TaN (space group P-6m2), interstitial tin diffusion; RPBE on r2SCAN geometries (remark: not checked against measurements); energy of the true interstitial above the lowest form, where it takes a host atom's site: 1.84 eV